DFT results

Q: What does DD-RSH-CAM give for Ba₂SrSb₂ [P-3m1] (constrained to the Ba₂SrBi₂ lattice)?
A: The theoretical band-gap energy is 1.0 eV.